First-principles data

Compound, Case, Functional, Remark, In 1s BE shift (initial state only) vs. mean In BE of the defect-free film [eV], Initial-state In 1s core-level binding energy shift relative to the same atom in the defect-free structure [eV]
amorphous-phase InGaZnO4, "In atom (bonded to 6 O; 2.80 Å from the defect) at interstitial H (charge -1; as a hydroxyl; nearest metals Zn at 2.4 Å, Ga at 2.7 Å, In at 2.8 Å, In at 2.9 Å and Zn at 3.3 Å)", DFT (r2SCAN), "not checked against measurements; a learned potential made the glass; metals trap two of the electrons, and in HSE06 such forms are almost never as stable as charge +1; includes a lasting rearrangement of the glass; without the cell's charged background, about 0.2 eV higher per unit of positive charge; with the core hole its sign may differ", 0.30, 0.00